Simulation summary

Crystal & System & Method & Remark & Result \\
\hline
(2×1)-reconstructed Si(100) carrying one F on every dimer atom & etch step Br(g) → Br (on its neighbour Si), with the surface's Si-Si parted (the first reaction of Br• near the Si-Si dimer bond of (*Si)2(*SiF)SiF), simulation cell with a 1.18 nm² cross-section parallel to the surface & rev-vdW-DF2//r2SCAN+rVV10 & r2SCAN+rVV10 missed its lab check on barriers; a barrierless path may exist; a lower path may exist; another bond may react more easily; its electronic state is in doubt; other bonds change too; semilocal DFT tends to lower or remove radicals' barriers; the etchant has already bound at the start; the path was followed in a higher electronic state; the saddle may be that of another motion; without the halogen atom's spin-orbit coupling & transition state energy with respect to the separated reactants -1.16 eV \\
reaction Ni(iPr-amd)2* → Ni(CH3CH(CH2)NC(CH3)NCH(CH3)CH3)(iPr-amd)* + H* on Ni/Si-terminated NiSi(010) (axes b < a < c) & iPr-amd: N,N'-diisopropylacetamidinate & r2SCAN+rVV10//rev-vdW-DF2 & the same calculation in rev-vdW-DF2 missed its lab check; the surface itself rearranges & E$_{TS}$ − E$_{IS}$, with the adsorbed reactant as initial state 1.25 eV; transition-state energy relative to the gas-phase reactant -2.85 eV \\
bare anatase-phase TiO$_2$ (101) substrate & C atom (bonded to H and 2 C, and to Ti of the surface) of intact adsorbed pyrrole, surface concentration Γ = 0.86 nm⁻² & PBEsol ΔSCF on r2SCAN+rVV10 geometries & - & C 1s binding energy (referenced to the vacuum level of the adsorbate-free surface, calibrated to one measured line) 289.57 eV \\
Ru(Me-amd)2(CO)2 adsorbed on Ru(0001) precovered with 1.3 Me-amd per nm² & 1.59 nm² cell, Me-amd: N,N'-dimethylacetamidinate & r2SCAN+rVV10//rev-vdW-DF2 & the same calculation in rev-vdW-DF2 missed its lab check on clean surfaces; the search may have missed a lower arrangement of the layer & surface binding energy of the adsorbate, E$_b$ (negative if bound) -4.97 eV; change in adsorbate binding energy from the clean surface (positive = weakened, negative = strengthened) 0.55 eV \\
unpassivated clean GaN(10-10) surface & reaction NH3(g) → NH2* + H* (dissociative adsorption; NH2 goes to the B atom and H to the N atom) at two bonded surface atoms (bare B and bare N), cell cross-section 1.32 nm² parallel to the surface & HSE06-D3(BJ)//r2SCAN+rVV10 & not checked against measurements & reaction energy with the separated reactants as the zero of energy, to the product -1.28 eV \\
aqueous [Ge(C3H2O4)(H2O)] & trigonal pyramidal, singlet, ligand bound by 2 carboxyl O; ligand, in any protonation state: malonate & ωB97M-V/SMD//B3LYP-D4 with 12 explicit outer waters & - & net IAO charge on the outer-sphere waters 0.04 e \\
wurtzite Al$_{0.67}$Sc$_{0.33}$N(0001) film sandwiched between two Pt(111) electrodes under short-circuit boundary conditions & 8 cation planes thick, ordered alloy with zigzag chains of the rarer cation, fcc Pt strained to fit the film, abrupt single-domain model, polarized from bottom to top, with one added H atom in the layer of cation plane 6 from the bottom, one per 55 Å², neutral cell, planes counted from the interface that the polarization points away from & r2SCAN+rVV10 & not checked against measurements & Bader charge averaged over the cations in cation plane 1 2.23 e; Bader charge averaged over the cations in cation plane 2 2.23 e; Bader charge averaged over the cations in cation plane 3 2.23 e; Bader charge averaged over the cations in cation plane 4 2.23 e; Bader charge averaged over the cations in cation plane 5 2.23 e; Bader charge averaged over the cations in cation plane 6 2.23 e \\
an O vacancy near the interface of orthorhombic HfO2(100) on amorphous SiO2 & 0.3 Å into the orthorhombic HfO2 from interface 2, at a site bonded to 2 Hf + 1 Si & HSE & one site in one model & total spin magnetisation in charge state -1 1 μB; shortest distance between neighbouring atoms across the vacancy, Si-Hf, charge state -1 2.82 Å; Hirshfeld spin population of the most spin-polarized atom, Hf, charge state -1 0.37 μB \\